Simulation summary

Calculations on the sublimation Ga2(C9H14N2)2(Me)2(s) → Ga2(C9H14N2)2(Me)2(g) (C9H14N2 has SMILES CC(C)(C)[N-]Cc1ccc[n-]1) (molecular crystal, space group C2/c, 4 formula units per primitive cell, hypothetical packing copied from the Al analogue) with r²SCAN+rVV10//rev-vdW-DF2 (remark: the same calculation in rev-vdW-DF2 missed its lab check on differences between like compounds) yield an electronic sublimation energy (no vibrational corrections) of 162.5 kJ/mol and a sublimation enthalpy at 298 K from the static energy with a −2RT correction of 157.5 kJ/mol.